DFT results

formula & symmetry & system & theory & remark & result & expt. \\
\hline
TiSn$_2$S$_4$Se$_2$ & No. 12 & - & r²SCAN+rVV10 & - & mean distance from the Ti site to its 6 nearest neighbours 2.512 Å & - \\
Ga$_2$S$_3$ & No. 8 & uniaxially strained by +1.6% along [001] & DFT-HSE06 & - & theoretical band gap 2.60 eV & unstrained Ga2S3 (α): band gap 3.42 eV (77 K, transmission and reflectivity) \\
SnSe & - & sheet, +6% biaxial strain in its plane & DFT-r2SCAN & doubtful: it relaxed to a cell whose proportions differ from the given one's by over 8% & electron affinity 3.45 eV & - \\
Ag$_3$Al$_5$ & No. 47 & - & MACE-MPA-0 (machine-learned potential) & - & volume 16.8 Å³/atom & - \\
InAl$_4$As$_4$Sb & No. 119 & cell parameters taken from GaAl$_4$As$_4$Sb & DFT-HSE06 & - & theoretical band gap 1.70 eV & - \\
LuSbO$_4$ & No. 14 & cell parameters taken from LuBiO$_4$ & DFT-HSE06 & - & theoretical smallest direct gap 3.675 eV & - \\
Cs$_2$NaLi$_2$Br$_5$ & No. 2 & - & CAM-B3LYP & - & theoretical band gap 8.40 eV & - \\
Nb$_2$AlN & No. 194 & - & DFT-r2SCAN & - & volume 13.9 Å³/atom & - \\